DFT results

Calculations on a two-dimensional crystal of Sb$_{3}$Se$_{4}$ (R$\bar{3}$m) (1 layer) with rVV10 yield a DOS near E$_{F}$ (about ±0.2 eV) of 0.365 states/eV per atom.

With r2SCAN+rVV10, we obtain for the intermetallic Ni$_{2}$AuCu$_{8}$ (001) surface (C2/m) (11.0 Å film) a DOS near E$_{F}$ (about ±0.2 eV) of 0.451 states/eV per atom.

With DFT-PBEsol, we obtain for a (101) slab of uranium silicide U$_{3}$Si (I4/mcm) (9.7 Å film) a DOS near E$_{F}$ (about ±0.2 eV) of 2.575 states/eV per atom.

With DFT-HSE06, we obtain for the intermetallic Sc$_{2}$FeAg (110) surface (P4/mmm) (4.4 Å film) (remark: doubtful) a DOS near E$_{F}$ (about ±0.2 eV) of 0.920 states/eV per atom.

Calculations on the intermetallic VIr$_{3}$ (0001) surface (P6$_{3}$/mmc) (4.3 Å film) with DFT-PBEsol yield a DOS near E$_{F}$ (about ±0.2 eV) of 1.271 states/eV per atom.

With DFT-r2SCAN, we obtain for a thin film exposing the (100) face of tungsten molybdenum carbide W$_{3}$MoC$_{4}$ (about 7 Å thick ({11-20} on the underlying hexagonal axes), with V for the outermost Mo) (remark: doubtful) a DOS near E$_{F}$ (about ±0.2 eV) of 0.482 states/eV per atom.

With r2SCAN+SOC, we obtain for intermetallic SrRhBi (P2$_{1}$/m) a DOS near E$_{F}$ (about ±0.2 eV) of 0.514 states/eV per atom.

With r2SCAN+D3(BJ)+SOC, we obtain for the intermetallic Au$_{2}$Zn$_{2}$In (100) surface (I4/mmm) (9.2 Å film) a DOS near E$_{F}$ (about ±0.2 eV) of 0.330 states/eV per atom.

With DFT-HSE06, we obtain for a two-dimensional crystal of platinum niobium telluride PtNb$_{2}$Te$_{6}$ (C2/m) (1 layer) a DOS near E$_{F}$ (about ±0.2 eV) of 0.187 states/eV per atom.

With SG4, we obtain for the (100) surface of YPd2Sn2 (P4/nmm) (8.8 Å film) a DOS near E$_{F}$ (about ±0.2 eV) of 0.567 states/eV per atom.

With DFT-PBEsol, we obtain for NbRuCu (I4mm) a DOS near E$_{F}$ (about ±0.2 eV) of 0.717 states/eV per atom, a ⟨v$_{F}$⟩ of 2.081 10⁵ m/s, a modulus of rigidity (Hill average) of 61.04 GPa, a Hill-averaged Young's modulus of 167.7 GPa, an elastic constant C$_{11}$ of 261.6 GPa and an elastic constant C$_{12}$ of 238.0 GPa.

Calculations on intermetallic Nb$_{5}$CrMn$_{4}$ (P4/mmm) with HSE12 yield a DOS near E$_{F}$ (about ±0.2 eV) of 0.265 states/eV per atom, a spin polarization near the Fermi level of -25.92 % and a maximum atom-resolved spin moment of 2.053 μ_B.

Calculations on intermetallic Ru$_{2}$PtCuAl$_{2}$ (P4/mmm) with DFT-PBEsol yield a DOS near E$_{F}$ (about ±0.2 eV) of 0.924 states/eV per atom, a modulus of rigidity (Hill average) of 79.92 GPa, a Hill-averaged Young's modulus of 213.9 GPa, an elastic constant C$_{11}$ of 262.1 GPa, an elastic constant C$_{12}$ of 212.0 GPa and an elastic constant C$_{13}$ of 177.9 GPa.

Calculations on a thin film exposing the (100) face of lanthanum tin oxide LaSnO (about 10 Å thick (on the ordered crystal's own axes), with Gd for the outermost La) with DFT-PBEsol (remark: doubtful) yield a DOS near E$_{F}$ (about ±0.2 eV) of 0.238 states/eV per atom.

With r2SCAN+SOC, we obtain for a (010) slab of lanthanum zinc silicide La$_{2}$ZnSi (P2$_{1}$/m) (4.1 Å film) a DOS near E$_{F}$ (about ±0.2 eV) of 0.872 states/eV per atom.

Calculations on intermetallic SrPt$_{2}$In$_{2}$ (C2/m) with DFT-r2SCAN yield a DOS near E$_{F}$ (about ±0.2 eV) of 0.385 states/eV per atom.

With DFT-HSE06, we obtain for the gold tin germanide Au$_{3}$Sn$_{2}$Ge$_{2}$ (C2/m) a DOS near E$_{F}$ (about ±0.2 eV) of 0.279 states/eV per atom.

Calculations on the intermetallic Mg$_{2}$GaAl$_{2}$ (001) surface (P2/m) (20.7 Å film) with DFT (LDA) yield a DOS near E$_{F}$ (about ±0.2 eV) of 0.436 states/eV per atom.

Calculations on a thin film exposing the (100) face of intermetallic SrScHfPt$_{2}$ (about 9 Å thick) with BEEF-vdW yield a DOS near E$_{F}$ (about ±0.2 eV) of 1.122 states/eV per atom.

Calculations on intermetallic CoPt$_{2}$ (I4/mmm) with DFT-r2SCAN yield a DOS near E$_{F}$ (about ±0.2 eV) of 0.667 states/eV per atom, a ⟨v$_{F}$⟩ of 5.480 10⁵ m/s, a spin polarization near the Fermi level of -48.89 % and a maximum atom-resolved spin moment of 2.243 μ_B.

Calculations on a (10$\bar{1}$1) slab of magnesium yttrium arsenide Mg$_{2}$YAs$_{2}$ (P$\bar{3}$m1) (13.1 Å film) with DFT-HSE06 yield a DOS near E$_{F}$ (about ±0.2 eV) of 0.282 states/eV per atom.

Calculations on the intermetallic Ca$_{5}$Ga (110) surface (P4/mmm) (7.9 Å film) with vdW-DF3-opt2 yield a DOS near E$_{F}$ (about ±0.2 eV) of 1.125 states/eV per atom.

Calculations on a (110) slab of scandium nickel gallium germanide Sc$_{4}$Ni$_{2}$GaGe$_{4}$ (C2/m) (7.6 Å film) with DFT-PBEsol yield a DOS near E$_{F}$ (about ±0.2 eV) of 0.708 states/eV per atom.

Calculations on a (100) slab of lanthanum gold nitride LaAuN (P4/nmm) (7.3 Å film) with DFT-r2SCAN yield a DOS near E$_{F}$ (about ±0.2 eV) of 0.216 states/eV per atom.